Simulation summary

| Crystal | Symmetry | System | Theory | Remark | Result |
|---|---|---|---|---|---|
| β-PbO2 | P4_2/mnm | (100) in-plane biaxial strain of +2.4% | r2SCAN | - | E_strain 7.695 meV/atom; half-trace of the in-plane stress tensor (compression negative) 3.636 GPa |
| Sr4SiGeO8 | F222 | shear strain of +1.5% between the [100] and [001] directions | PBEsol | - | E_strain 0.298 meV/atom; shear stress 0.415 GPa |
| C15 TaV2 | Fd-3m | +0.8% biaxial strain in the (111) plane | PET-MAD-S 1.6 (machine-learned potential) | - | E_strain 1.558 meV/atom; half-trace of the in-plane stress tensor (compression negative) 2.077 GPa |
| BaNiO3 | P63mc | +2.4% uniaxial strain along [1-100] | r2SCAN | doubtful | E_strain 3.250 meV/atom; applied uniaxial stress (σ > 0 for tension) 3.217 GPa |
| post-perovskite MgGeO3 | - | +1.5% uniaxial strain parallel to [010] | r2SCAN | - | E_strain 2.105 meV/atom; applied uniaxial stress (σ > 0 for tension) 4.938 GPa |
| alpha-Sn | Fd-3m | -0.5% biaxial strain in the (110) plane | GFN1-xTB (tight binding) | - | E_strain 0.529 meV/atom; half-trace of the in-plane stress tensor (compression negative) -0.472 GPa |
| Mg2Pb3S5 | R-3m | -1% uniaxial strain parallel to [1-100] | r2SCAN | - | E_strain 0.507 meV/atom; applied uniaxial stress (σ > 0 for tension) -0.712 GPa |
| ordered Cs0.5Rb0.5Te | Pmc2_1 | (001) in-plane biaxial strain of +1% | PBEsol | - | E_strain 0.437 meV/atom; half-trace of the in-plane stress tensor (compression negative) 0.170 GPa |
| α-SnS | Pnma | +3% biaxial strain in the (001) plane, other dimensions held | PBEsol | - | E_strain 10.87 meV/atom; half-trace of the in-plane stress tensor (compression negative) 2.237 GPa |
| LuAgSSe | R-3m | (11-20) in-plane biaxial strain of -1.5% | PET-MAD-S 1.6 (machine-learned potential) | - | E_strain 1.836 meV/atom; half-trace of the in-plane stress tensor (compression negative) -0.879 GPa |
| Mg2STe | P3m1 | +2.25% biaxial strain in the (0001) plane, other dimensions held | r2SCAN | - | E_strain 8.739 meV/atom; half-trace of the in-plane stress tensor (compression negative) 2.170 GPa |
| hexagonal GaN | - | (10-10) in-plane biaxial strain of +1% | TM | - | E_strain 2.809 meV/atom; half-trace of the in-plane stress tensor (compression negative) 3.333 GPa |
| Mg4SnSe2Te3 | R3m | ε_biax = +2% in the (0001) plane, all other strains zero | PET-OMat-S (machine-learned potential) | - | E_strain 6.850 meV/atom; half-trace of the in-plane stress tensor (compression negative) 2.048 GPa |
| AcCuOTe | P4/nmm | (001) in-plane biaxial strain of +1% | r2SCAN | - | E_strain 1.614 meV/atom; half-trace of the in-plane stress tensor (compression negative) 1.170 GPa |
| 3R graphite (C) | - | ε_biax = -2.4% in the (0001) plane, all other strains zero | SCAN+rVV10 | - | E_strain 43.97 meV/atom; half-trace of the in-plane stress tensor (compression negative) -35.06 GPa |
| NiAs-type BaO | P6_3/mmc | -2.4% uniaxial strain parallel to [1-100] | WC | - | E_strain 2.838 meV/atom; applied uniaxial stress (σ > 0 for tension) -1.842 GPa |
| Pb2SnSSe2 | P-3m1 | (10-10) in-plane biaxial strain of -2% | r2SCAN | - | E_strain 6.411 meV/atom; half-trace of the in-plane stress tensor (compression negative) -1.877 GPa |
| 4H-SnS2 | P63mc | +1.8% shear strain between [0001] and [1-100] | LDA | - | E_strain 0.296 meV/atom; shear stress 0.238 GPa |
| TiO2 | Pna2_1 | -2% uniaxial strain parallel to [010] | r2SCAN | - | E_strain 1.087 meV/atom; applied uniaxial stress (σ > 0 for tension) -0.701 GPa |
| NiCu2In4 | R-3m | (0001) in-plane biaxial strain of +2% | PET-MAD-S 1.6 (machine-learned potential) | - | E_strain 4.353 meV/atom; half-trace of the in-plane stress tensor (compression negative) 1.832 GPa |
| Nb2O5 | C2/m | -0.8% uniaxial strain parallel to [100] | r2SCAN | - | E_strain 0.127 meV/atom; applied uniaxial stress (σ > 0 for tension) -0.297 GPa |
| InSiTe3 | P-31m | -1.6% uniaxial strain parallel to [1-100] | r2SCAN+D3(BJ) | - | E_strain 1.887 meV/atom; applied uniaxial stress (σ > 0 for tension) -1.230 GPa |
| InGa6P7 | R3m | +1% biaxial strain in the (0001) plane | MACE-MPA-0 (machine-learned potential) | - | E_strain 2.075 meV/atom; half-trace of the in-plane stress tensor (compression negative) 1.512 GPa |
| GeSi2 | P-3m1 | +3% biaxial strain in the (0001) plane, other dimensions held | Tersoff (force field) | - | E_strain 24.79 meV/atom; half-trace of the in-plane stress tensor (compression negative) 5.957 GPa |